At the DFT (r2SCAN) level, Mg5Pd6Pt [Immm] shows an electronic density of states N(E<sub>F</sub>) with SO coupling of 0.27 per eV per atom.
At the r²SCAN+rVV10 level, Rb3PaU2Te6 [C2/m] shows an electronic density of states N(E<sub>F</sub>) with SO coupling of 0.35 per eV per atom.
According to r²SCAN+rVV10, monoclinic La<sub>6</sub>P<sub>2</sub>TeSe<sub>3</sub> [C2/m, no. 12] has an electronic density of states N(E<sub>F</sub>) with SO coupling of 0.39 per eV per atom.
At the r²SCAN+rVV10 level, monoclinic Ra<sub>4</sub>SbBr<sub>4</sub> [C2/m, no. 12] shows an electronic density of states N(E<sub>F</sub>) with SO coupling of 0.44 per eV per atom.
According to DFT (r2SCAN), tetragonal Ca<sub>2</sub>Pt<sub>4</sub>Zn<sub>3</sub>Ge [P-4m2, no. 115] has an electronic density of states N(E<sub>F</sub>) with SO coupling of 0.34 per eV per atom.
At the DFT (r2SCAN) level, tetragonal VCrRhPt [I-4m2, no. 119] shows an electronic density of states N(E<sub>F</sub>) with SO coupling of 0.76 per eV per atom and a cohesive energy with SOC of 5.05 eV/atom.
At the DFT (r2SCAN) level, tetragonal La<sub>2</sub>HfRh<sub>4</sub>As<sub>3</sub> [P-4m2, no. 115] shows an electronic density of states N(E<sub>F</sub>) with SO coupling of 0.56 per eV per atom.
According to DFT (r2SCAN), orthorhombic LaPtGe<sub>2</sub> [Immm, no. 71] has an electronic density of states N(E<sub>F</sub>) with SO coupling of 0.30 per eV per atom.
At the DFT (r2SCAN) level, tetragonal PtCu<sub>12</sub>Au<sub>3</sub> [P4/mmm, no. 123] shows an electronic density of states N(E<sub>F</sub>) with SO coupling of 0.23 per eV per atom.
At the DFT (r2SCAN) level, rhombohedral Au<sub>5</sub>Sn<sub>4</sub>Sb [R-3m, no. 166] shows an electronic density of states N(E<sub>F</sub>) with SO coupling of 0.45 per eV per atom.
At the DFT (r2SCAN) level, rhombohedral Ta<sub>2</sub>RhC [R-3m, no. 166] shows an electronic density of states N(E<sub>F</sub>) with SO coupling of 0.42 per eV per atom and a cohesive energy with SOC of 7.55 eV/atom.
According to DFT (r2SCAN), tetragonal Y<sub>2</sub>Ir<sub>4</sub>InSi<sub>3</sub> [P-4m2, no. 115] has an electronic density of states N(E<sub>F</sub>) with SO coupling of 0.50 per eV per atom.